With GGA-PBEsol, we obtain for germanium-site gallium (site 2 of 3) in AlCu3Ca2Ge4 (P-4m2, tetragonal) (Ga doping level: 5%) an electronic DOS in a window of about ±0.4 eV centered on the Fermi energy of 0.271 states/eV per atom.
Calculations on Ag substituting for Ru in Ru2CoAl3 (P-3m1) (1 in 12) with GGA-PBEsol yield an electronic DOS in a window of about ±0.4 eV centered on the Fermi energy of 0.659 states/eV per atom.
With LDA, we obtain for SnCd4Se5 (C2/m, monoclinic) an electronic DOS in a window of about ±0.4 eV centered on the Fermi energy of 0.143 states/eV per atom.
Calculations on PdLa4PSeS (P2/m, monoclinic) with GGA-PBEsol yield an electronic DOS in a window of about ±0.4 eV centered on the Fermi energy of 0.613 states/eV per atom, a G_VRH of 33.47 GPa, an E_VRH of 87.68 GPa, a maximum phonon frequency at Γ (simulation cell) of 265.9 cm⁻¹, an enthalpy of mixing ΔH_mix from the P2/m end members La4PdPS2 and La4PdPSe2 of 1.271 meV per atom and a ν (Hill average) of 0.310.
With HSE, we obtain for aluminum-site germanium in Al3RhHf2 (R-3m, rhombohedral) (Ge doping level: 16.7%) an electronic DOS in a window of about ±0.4 eV centered on the Fermi energy of 0.497 states/eV per atom.
With HSE, we obtain for Mg substituting for Bi in Ti6ZnBi (Pm-3) (1 in 4) (remark: doubtful: the average over energy may be far from the value at the Fermi level itself, and can even change the other way) an electronic DOS in a window of about ±0.4 eV centered on the Fermi energy of 0.977 states/eV per atom.
Calculations on a neutral H interstitial in Ti2RuAl3 (P63/mmc) (36-atom cell) with GGA-PBEsol yield an electronic DOS in a window of about ±0.4 eV centered on the Fermi energy of 0.904 states/eV per atom.
With HSE, we obtain for a neutral nickel antisite on the phosphorus site (9-fold site) in Ni6ScP4 (P-6m2, hexagonal) (periodic cell with 33 atoms) an electronic DOS in a window of about ±0.4 eV centered on the Fermi energy of 0.296 states/eV per atom, a spin polarisation in the vicinity of the Fermi level of -0.67 %, a total spin moment ms of the cell of 1.063 Bohr magnetons and a largest atomic spin magnetic moment of 0.955 Bohr magnetons.
Calculations on Cu substituting for Fe (site 2 of 4) in Fe5Co3B8 (Cm) (1 in 10) with r²SCAN (remark: doubtful: the cells may be in different spin or electronic states, so their differences needn't come from the stated change) yield an electronic DOS in a window of about ±0.4 eV centered on the Fermi energy of 0.459 states/eV per atom, a spin polarisation in the vicinity of the Fermi level of -25.96 %, a total spin moment ms of the cell of 10.85 Bohr magnetons and a largest atomic spin magnetic moment of 2.096 Bohr magnetons.
Calculations on carbon-site nitrogen in Nb2CSe2 (P-3m1, trigonal) (N doping level: 25%) with rVV10 yield an electronic DOS in a window of about ±0.4 eV centered on the Fermi energy of 0.273 states/eV per atom.
Calculations on Zr3IrRhAuZn3 (P3) with r²SCAN yield an electronic DOS in a window of about ±0.4 eV centered on the Fermi energy of 0.591 states/eV per atom.
Calculations on Cu2O3 (Cmmm, orthorhombic) with r²SCAN yield an electronic DOS in a window of about ±0.4 eV centered on the Fermi energy of 0.345 states/eV per atom, a spin polarisation in the vicinity of the Fermi level of -17.35 % and a largest atomic spin magnetic moment of 0.707 Bohr magnetons.